{"compound": "Cr₅Ga", "space_group": "Cmmm, No. 65", "method": "r2SCAN meta-GGA", "remark": "only rough, in a semimetal", "ratio of the second-greatest to the greatest of the three principal plasma energies": 0.48}
{"compound": "MnCu₈", "space_group": "I4/mmm, No. 139", "method": "r2SCAN meta-GGA", "ratio of the second-greatest to the greatest of the three principal plasma energies": 0.86, "share of sunlight that a flat surface absorbs [%]": 25, "transmittance of daylight through a film 10 nm thick [%]": 30, "plasmonic quality −ε1/ε2 at 250 nm": 0.081, "reflectance at 250 nm [%]": 39, "contrast of the reflectance between polarisations at 250 nm [points]": 1}
{"compound": "Hf₃InN", "space_group": "Cmcm, No. 63", "method": "r2SCAN meta-GGA", "ratio of the second-greatest to the greatest of the three principal plasma energies": 0.60, "share of sunlight that a flat surface absorbs [%]": 49, "transmittance of daylight through a film 200 nm thick [%]": 0.00, "plasmonic quality −ε1/ε2 at 555 nm": 0.00, "reflectance at 555 nm [%]": 50, "contrast of the reflectance between polarisations at 555 nm [points]": 6}
{"compound": "As₁₀Se₃", "space_group": "R3̄m, No. 166", "method": "r2SCAN meta-GGA", "ratio of the second-greatest to the greatest of the three principal plasma energies": 1, "share of sunlight that a flat surface absorbs [%]": 47, "transmittance of daylight through a film 10 nm thick [%]": 13, "plasmonic quality −ε1/ε2 at 633 nm": 0.00, "reflectance at 633 nm [%]": 54, "contrast of the reflectance between polarisations at 633 nm [points]": 11}